We ran PBE on O(i)⁰ in fcc Zr (27-atom cell, from the pure elements) (remark: doubtful: it includes the strain energy of another functional's geometry) and found that its formation energy is -5.41 eV. We ran PBEsol on cubic NaLiTi4O8 (F-43m, no. 216) and found that its volume is 11.0 A^3/atom.